formula & theory & remark & energy relative to the R3m structure [meV/atom] \\
\hline
rock salt SiC & r2SCAN+D3(BJ) & doubtful: it includes the strain energy of another functional's geometry & 795.3 \\
4H-ZnS & PW91 & doubtful: it includes the strain energy of another functional's geometry & 0.19 \\